Simulation summary

r2SCAN run on Na2LaSbS4 (space group Imma) finished: EFG tensor eigenvalue Vzz for La = -5.35 ×10²¹ V/m², ηQ(La) = 0.32, abs(CQ) for La = 26.7 MHz, La NQR frequency ν_NQR (highest line) = 5.66 MHz, EFG tensor eigenvalue Vzz for Sb = -1.34 ×10²¹ V/m², ηQ(Sb) = 0.00
r2SCAN run on LaRuIn (space group Pnma) finished: mean interband ε″ (800–2500 nm) = 43
r2SCAN run on cubic zirconium oxide sulfide finished: EFG tensor eigenvalue Vzz for Zr = 5.95 ×10²¹ V/m², ηQ(Zr) = 0.00, abs(CQ) for Zr = 25.3 MHz, Zr NQR frequency ν_NQR (highest line) = 7.60 MHz, EFG tensor eigenvalue Vzz for O = -2.51 ×10²¹ V/m², ηQ(O) = 0.00
r2SCAN run on Er₅Au₂Sb (space group I4/mcm) finished: bulk elastic modulus = 74 GPa